DFT results

At the r2SCAN on HSE06 geometries level, the B–P complex (B_{Si}–P_{Si}) in low quartz (SiO2) (charge +1, spin 1/2, about C1 symmetry, nucleus: P with 4 O at 1.51 to 1.54 Å, part of the defect, 3.87 Å from the atom with the most spin) (remark: the isotropic part lacks core polarization) shows an isotropic ³¹P hyperfine coupling a of -3.42 MHz and an axial ³¹P hyperfine coupling b (A∥ = a + 2b) of 0.34 MHz.
According to PBEsol on HSE06 geometries, the P–H complex (P_{Si}–H_{i}) in sinoite (Si2N2O) (charge -1, spin 1/2, about C1 symmetry, nucleus: P with 1 O at 1.63 Å and 1 N at 1.76 Å, part of the defect and with the most spin) (remark: this charge is never the stable one; the isotropic part lacks core polarization; in a test radical the isotropic part was over 25% off the all-electron value) has an isotropic ³¹P hyperfine coupling a of 185 MHz and an axial ³¹P hyperfine coupling b (A∥ = a + 2b) of 285 MHz.
According to HSE06, the O–P complex (O_{C}–P_{Si}) in 4H-SiC (4H polytype, charge +2, spin 1/2, on the hexagonal site of C and the quasi-cubic site of Si, about Cs symmetry, nucleus: P with 3 C at 1.78 to 1.79 Å, part of the defect and with the most spin) (remark: the isotropic part lacks core polarization) has an isotropic ³¹P hyperfine coupling a of 871 MHz and an axial ³¹P hyperfine coupling b (A∥ = a + 2b) of 220 MHz.
According to r2SCAN on HSE06 geometries, P at the Si position in zircon-type HfSiO4 (charge -2, spin 1/2, about C1 symmetry, nucleus: P with 3 O at 1.66 to 1.80 Å and 1 Si at 2.44 Å, part of the defect and with the most spin) (remark: this charge is never the stable one; the isotropic part lacks core polarization) has an isotropic ³¹P hyperfine coupling a of 1908 MHz and an axial ³¹P hyperfine coupling b (A∥ = a + 2b) of 183 MHz.
At the DD-PBE0 on HSE06 geometries level, interstitial H in zinc-blende GaP in F-43m (charge 0, spin 1/2, about C3v symmetry, nucleus: P with 4 Ga at 2.35 to 2.36 Å, 4.52 Å from the atom with the most spin, mean of 6 alike) (remark: this charge is never the stable one; the isotropic part lacks core polarization) shows an isotropic ³¹P hyperfine coupling a of 12.1 MHz and an axial ³¹P hyperfine coupling b (A∥ = a + 2b) of 2.14 MHz.
According to PBEsol on HSE06 geometries, O at the P position in InP (charge 0, spin 1/2, about Td symmetry, nucleus: P with 4 In at 2.56 Å, 7.23 Å from the atom with the most spin, mean of 12 alike, the higher in isotropic coupling's size of 2 such) (remark: the isotropic part lacks core polarization; in a test radical the isotropic part was over 25% off the all-electron value) has an isotropic ³¹P hyperfine coupling a of 3.48 MHz and an axial ³¹P hyperfine coupling b (A∥ = a + 2b) of 0.50 MHz.
According to r2SCAN on HSE06 geometries, P on O's site in MgO in Fm-3m (charge +2, spin 1/2, about C2 symmetry, nucleus: P with 1 O at 1.74 Å and 4 Mg at 2.24 to 2.41 Å, part of the defect and with the most spin) (remark: this charge is never the stable one; the isotropic part lacks core polarization) has an isotropic ³¹P hyperfine coupling a of 177 MHz and an axial ³¹P hyperfine coupling b (A∥ = a + 2b) of 256 MHz.
According to DD-PBE0 on HSE06 geometries, P on Ge's site next to a vacancy of Si in zinc-blende SiGe in F-43m (an ordered alloy, charge -1, spin 1, about C3v symmetry, nucleus: P with 3 Si at 2.30 Å, part of the defect, 3.72 Å from the atom with the most spin) (remark: the ground state is unsure; the isotropic part lacks core polarization) has an isotropic ³¹P hyperfine coupling a of -7.53 MHz and an axial ³¹P hyperfine coupling b (A∥ = a + 2b) of -0.20 MHz.
According to PBEsol on HSE06 geometries, the C–P complex (C_{N}–P_{Si}) in beta-Si3N4 (charge +1, spin 1/2, on the N site with 3 Si at a mean 1.73 Å, about Cs symmetry, nucleus: P with 3 N at 1.66 Å and 1 C at 1.74 Å, part of the defect, 1.74 Å from the atom with the most spin) (remark: the isotropic part lacks core polarization; in a test radical the isotropic part was over 25% off the all-electron value) has an isotropic ³¹P hyperfine coupling a of -68.6 MHz and an axial ³¹P hyperfine coupling b (A∥ = a + 2b) of 5.35 MHz.
At the DD-PBE0 on HSE06 geometries level, P at the O position in beta-Ga2O3 (charge +2, spin 1/2, on the O site with 3 Ga at a mean 1.91 Å, about C1 symmetry, nucleus: P with 1 O at 1.64 Å and 2 Ga at 2.24 to 2.38 Å, part of the defect and with the most spin) (remark: this charge is never the stable one; the isotropic part lacks core polarization) shows an isotropic ³¹P hyperfine coupling a of 175 MHz and an axial ³¹P hyperfine coupling b (A∥ = a + 2b) of 246 MHz.